DFT results

tetragonal ZrH2 (No. 139), on the lattice of TiH2 | DFT (PBE) | density of electronic states g(E) within roughly 0.2 eV on either side of the Fermi level 0.234 states/eV per atom | C11 382.6 GPa | C12 299.2 GPa | C13 326.2 GPa | C33 257.7 GPa | C44 -17.47 GPa
monoclinic Mn2PBr (No. 8), +2% uniaxial strain along [100], other dimensions held | DFT (PBE) | magnetic moment 0.00 μB per atom
SiO2 (Ima2), +2% biaxial strain in the (001) plane | WC | strain energy 5.199 meV atom⁻¹ | mean in-plane stress σ∥ (positive = tensile) 2.345 GPa
In3Al3N4As2 (P3m1), -1.5% biaxial strain in the (0001) plane | DFT (r2SCAN) | lattice parameter along the a axis 3.567 Å | c-axis length 17.91 Å | volumetric mass density 5.311 g/cm³ | mean nearest-neighbour (NN) spacing 2.104 Å | shortest As–neighbor distance in the first coordination shell 2.326 Å | largest As–ligand distance in the first coordination shell 2.632 Å
rhombohedral VHfCN (No. 160) | DFT (PBEsol) | volume per atom 10.2 Å³/atom
high-temperature tetragonal NbPO5, started as P4/n | DFT (LDA) (remark: doubtful: it includes the strain energy of another functional's geometry) | ΔE relative to Pnma -2.13 meV atom⁻¹
trigonal TaHfS2Se2 (No. 156), on the lattice of TaMoS2Se2 | DFT (LDA) | density of electronic states g(E) within roughly 0.2 eV on either side of the Fermi level 0.551 states/eV per atom
GaInSe3, 2D sheet | DFT (PBEsol) | WF 5.88 eV
wurtzite CdTe (No. 186), -3% biaxial strain in the (0001) plane, other dimensions held | SevenNet-0 (machine-learned potential) | strain energy 16.96 meV atom⁻¹ | mean in-plane stress σ∥ (positive = tensile) -2.611 GPa
MoO3, sheet | TPSS | computed energy gap 1.73 eV
V2WN3 (P-62c) | PET-OMAD-S (machine-learned potential) | volume per atom 9.0 Å³/atom
hexagonal CrMoN2 (No. 194) | PET-OMat-S (machine-learned potential) | volume per atom 9.1 Å³/atom
tetragonal TiO2 (No. 137) | DFT (PBEsol) | effective mass of electrons 0.69 m_e; vs measured: TiO2 (anatase, I41/amd): electron mass 1 m_e (smallest effective mass, slightly oxygen-deficient)
rhombohedral WCo3Si4 (No. 146) | SevenNet-l3i5 (machine-learned potential) | bulk modulus 202 GPa
orthorhombic Lu2Co3Si5 (No. 72) | DFT (PBE) | magnetic moment 0.03 μB per atom
monoclinic MgH2SeO5 (No. 15), on the lattice of MgH2SO5 | SevenNet-l3i5 (machine-learned potential) (remark: without LO-TO splitting) | highest-frequency Γ mode without LO–TO splitting 3023 cm-1
CuAu-ordered Al0.5Ga0.5As (No. 115) | GW (G0W0 from PBE) | computed minimum vertical band gap 1.653 eV
tetragonal TlInSSe (No. 123), at 2 GPa | DFT (PBE) | density of electronic states g(E) within roughly 0.2 eV on either side of the Fermi level 0.472 states/eV per atom | mean Fermi velocity ⟨vF⟩ 7.581 10⁵ m/s
trigonal GaSbBN3 (No. 156) | revPBE (remark: doubtful: it includes the strain energy of another functional's geometry) | heat of formation 0.40 eV per atom
tetragonal Sm2TiAlO6 (No. 123), at 4.5 GPa | DFT (PBE) | magnetic moment 1.10 μB per atom
Y3Sc4N7 (R3m) | PET-MAD-S 1.6 (machine-learned potential) | heat of formation -2.07 eV per atom
ZrTiP2Cl2, 2D sheet, +1% biaxial strain in its plane | DFT (LDA) (remark: doubtful) | WF 5.82 eV
rhombohedral ordered In0.4Ga0.6N (No. 160), +4.5% shear strain between [1-100] and [11-20] | PET-MAD-S 1.6 (machine-learned potential) | strain energy 7.465 meV atom⁻¹ | shearing stress (τ) 4.081 GPa
rhombohedral TaZrC2 (No. 166) | DFT (PBEsol) | volume per atom 11.8 Å³/atom